Computed values

formula, symmetry, theory, remark, energy relative to the composition-weighted average of VRu and CrRu in their Pm-3m forms [meV atom⁻¹]
V3CrRu4, Im-3m, r²SCAN, doubtful: the cell and its end members may not have kept one structure, -66.45